Simulation summary

LiLuO2 in P3m1 by r²SCAN → volumetric mass density 7.16 g cm⁻³, energy relative to competing phases 58 meV/atom, cohesive energy 6.02 eV atom⁻¹
La(CN2)Cl in P21/m by r2SCAN+rVV10 → volumetric mass density 4.50 g cm⁻³, cohesive energy 6.10 eV atom⁻¹
CuNi(SeO3)2 in P21/c by r2SCAN+U → volumetric mass density 5.56 g cm⁻³
BiSb3O8 in C2 by r2SCAN+rVV10 → volumetric mass density 7.63 g cm⁻³, energy relative to competing phases -7 meV/atom, cohesive energy 4.40 eV atom⁻¹
Rb2BaTa2O7 in I4/mmm by r²SCAN → volumetric mass density 7.03 g cm⁻³, energy relative to competing phases -43 meV/atom, cohesive energy 6.25 eV atom⁻¹
Cs2CuO2 in I4/mmm by r²SCAN → volumetric mass density 4.57 g cm⁻³, energy relative to competing phases 39 meV/atom, cohesive energy 3.31 eV atom⁻¹
Na2CuInBr6 in R3 by r2SCAN+rVV10 → volumetric mass density 4.19 g cm⁻³, energy relative to competing phases 33 meV/atom, cohesive energy 2.95 eV atom⁻¹
Re2B in Fddd by r²SCAN → volumetric mass density 18.45 g cm⁻³, cohesive energy 7.30 eV atom⁻¹, DOS at the Fermi level 0.39 per eV per atom
Lu(OH)2Cl in Pnma by r2SCAN+D4 → volumetric mass density 5.98 g cm⁻³, energy relative to competing phases -41 meV/atom
CrNiSi in Cmcm by r²SCAN → volumetric mass density 6.44 g cm⁻³, energy relative to competing phases -53 meV/atom, cohesive energy 4.69 eV atom⁻¹, DOS at the Fermi level 0.18 per eV per atom
LaPtGa4 in Cmcm, without spin polarization by r²SCAN → volumetric mass density 8.76 g cm⁻³, cohesive energy 4.24 eV atom⁻¹, DOS at the Fermi level 0.28 per eV per atom
La2O(CN2)2 in Pm by r2SCAN+rVV10 → volumetric mass density 4.75 g cm⁻³, energy relative to competing phases 80 meV/atom, cohesive energy 6.54 eV atom⁻¹